hydrogen interstitial in melt-quenched amorphous InGaZnO4 (270 K/ps), 168-atom sample no. 4
functional: r2SCAN meta-GGA
remark: a learned potential made the glass; not checked against measurements; the RPA puts such levels lower in energy
charge transition level ε(+1/-1) below the CBM using the lowest-energy site of each charge state (-1 state restricted to the hydride): -0.91 eV
thermodynamic (+1/-1) level measured downwards from the conduction band minimum, with the site optimized separately for each charge state: -0.56 eV